DFT results

Task: estimate the PBEsol + Landauer transport result for S at the 52.2° Σ75 (3 -4 0)/(2 -11 10) asymmetric GB in bcc Mo (energetically lowest configuration sampled, 2.69 solute atoms per square nanometre) (remark: the same calculation in r2SCAN missed its lab check on pure metals' clean boundaries).
Answer: excess specific resistance relative to the clean boundary 0.125 fΩ m², specific resistance (resistance × area) 1.03 fΩ m², average probability that an electron coming from the (3 -4 0) grain is reflected 56.0 %, average probability that an electron coming from the (2 -11 10) grain is reflected 55.3 % and Landauer–Büttiker conductance per unit area 0.5395 ×10¹⁵ S/m²